DFT results

- dried amorphous SiO2, with strained, exposed Si and 1.4 free OH per nm², C atom (bonded to 2 H and 2 C) of intact adsorbed Si(nPr)(OMe)3, coverage 0.69 per nm²: r²SCAN ΔSCF on r²SCAN+rVV10 geometries (remark: not checked against measurements; one small patch, and a learned potential made the glass; the surface is metastable, as it has a lower form) core-level C 1s binding-energy shift (relative to C bonded to 2 H and 2 C in gaseous Si(nPr)(OMe)3) 0.71 eV, initial-state part of the C 1s shift (relative to C bonded to 2 H and 2 C in gaseous Si(nPr)(OMe)3) 1.38 eV, final-state (screening) part of the C 1s shift (relative to C bonded to 2 H and 2 C in gaseous Si(nPr)(OMe)3) -0.67 eV